Zn2In2O5 [R3m], (01-18) surface | DFT-r2SCAN (remark: may be polar) | surface energy 0.98 J m⁻²
Ag2ZnSiTeSe3 [Cm] | DFT-HSE06 | computed band gap 1.13 eV
SbSe2 [C2/m] | DD-RSH-CAM with spin-orbit coupling | computed band gap 1.25 eV
ZnPtO3 [R-3] | DFT-r2SCAN | formation energy per atom -1.01 eV/atom
Dy2SiO5 [C2/c] | PBE0 | high-frequency dielectric constant 3.17 | frequency of the lowest-lying optic mode at the zone centre 54 cm-1 | highest zone-centre vibrational frequency including the LO shift 1053 cm-1
Ba3BiO [Pm-3m] | r2SCAN+rVV10 | V/N 31.7 Å³/atom
gamma-Ba4Ta2O9 [P6_3/m], gap: own, wavelength: 589, thickness: 500 | r2SCAN with independent particles and r2SCANh's gap, at 589 nm | refractive index n at 589 nm (below the direct band gap) 1.95 | birefringence at 589 nm (if below the direct band gap) 0.069
Tb2Fe3Al [R-3m], j: 1.1, double counting: fixed, bands: r2scan, kelvin: 600 | r2SCAN+DMFT at 600 K with J = 1.1 eV and a fixed double counting | resistivity change with the assumed scattering rate scaled by 0.1 9 % | thermoelectric power factor S²σ of the paramagnetic phase at 600 K from DMFT 0.1 μW/(cm K²) | paramagnetic DMFT electronic thermal conductivity at 600 K 12.2 W/mK